First-principles data

At the ωB97M-V/C-PCM//B3LYP-D4 level, the aqueous cleavage of the Si-H bond of Si(SiH3)2F-H (a cluster model of silicon) by OH⁻ (3 further explicit waters, etchant at 1 mol/L, associative path) (remark: this method missed its lab check; in ωB97M-V/SMD it lies below a neighboring minimum, so is no barrier from that side) shows a Gibbs energy change at 25 °C on going from the separated reactants to transition state 1 (Si-O formation accompanied by 2 H transfers) of 29.8 kJ/mol. According to r²SCAN, an O atom (of a hydroxyl; neighbours In at 2.14 Å (which has 6 O), In at 2.17 Å (6 O); H at 0.976 Å; 0.98 Å from the defect) at interstitial H (charge -1; as a hydroxyl; nearest metals In at 2.5 Å, In at 2.8 Å, In at 2.8 Å, In at 3.1 Å and In at 3.4 Å) in amorphous InZnO_x (In/Zn = 2/1) (remark: not checked against measurements; a learned potential made the glass; metals trap two of the electrons, and in HSE06 such forms are almost never as stable as charge +1; includes a lasting rearrangement of the glass; without the cell's charged background, about 0.2 eV higher per unit of positive charge; with the core hole its sign may differ) has an O 1s binding energy shift in the initial-state approximation, relative to the O mean in the pristine film of -0.08 eV and a ΔEB(O 1s, initial state) with respect to the same site in the defect-free cell of 0.37 eV.